Computed values

We ran r2SCAN+rVV10 on Cu2SnPS4F (P21/c) (no spin) and found that its formation energy is -0.70 eV per atom.
We ran r2SCAN+rVV10 on Ge2Si3Se5 (P-4m2, #115) and found that its volume is 24.0 Å³ per atom.
We ran r²SCAN on In6NiCo3 (Cm, #8) and found that its formation energy is 0.01 eV per atom.
When Y7B (Amm2) is calculated with r²SCAN (remark: the magnetic order is undecided), the net magnetic moment is 0.54 μB per atom.
When BeB2O4 (P-1) is calculated with r²SCAN, the density is 3.16 g/cm³, the energy above competing phases is 20 meV/atom and the cohesive energy is 6.62 eV/atom.
We ran r²SCAN on Ga4MnCo3Ca8As4O12 (P-42m, #111) and found that its volume is 13.8 Å³ per atom.
When SrFe6WO13 (Fm-3) is calculated with r2SCAN+U, the volume is 12.4 Å³ per atom.
When a (10-11)-oriented surface of FeKO2 (R3, #146) is calculated with r²SCAN (remark: may be polar), the surface energy is 0.62 J/m².
We ran r2SCAN+rVV10 on V2NbLaSe5 (P1, #1) and found that its net magnetic moment is 0.00 μB per atom.
When Pt3NiMo2 (Cm, #8) is calculated with r²SCAN, the volume is 14.4 Å³ per atom.
We ran r²SCAN on Al2GaBN4 (P21, #4) and found that its computed band gap is 2.99 eV.
When a (103)-oriented surface of MnLaGe (P4/nmm, #129) is calculated with r²SCAN (remark: perhaps lowered by a distortion), the surface energy is 1.13 J/m².